Within PBEsol ΔSCF on r2SCAN+rVV10 geometries, a surface Hf atom (bonded to 5 O, and to 2 Cl of the adsorbate; 0.8 Å below the adsorbate-free surface's top heavy atom) beside intact adsorbed TaCl5 on clean (001)-oriented monoclinic HfO2 surface (coverage = 0.95/nm2) (remark: its lab check passed, but had no case like this; the surface is metastable, as it has a lower form; its calibration, in a metal, may not carry over; at best metastable, as a reacted form is lower; less sure for a transition metal in a compound) is found to have a Hf 4f7/2 BE (vs. E_vac of the adsorbate-free surface, one-point calibration to experiment) of 21.94 eV.
Within r2SCAN ΔSCF on r2SCAN+rVV10 geometries, a Hf atom (bonded to 4 O, and to Mo of the surface) of intact adsorbed Hf(OEt)4 on clean Mo(110) (coverage = 0.65/nm2) (remark: its lab check passed, but had no case like this; its calibration, in a metal, may not carry over; less sure for a transition metal in a compound) is found to have a Hf 4f7/2 binding energy (referenced to the Fermi level, calibrated to one measured line) of 15.18 eV.